Zr3HfSi4O4 (I4mm) | MACE-MPA-0 (machine-learned potential) (remark: without LO-TO splitting) | highest optical phonon frequency at Γ: 483 cm^-1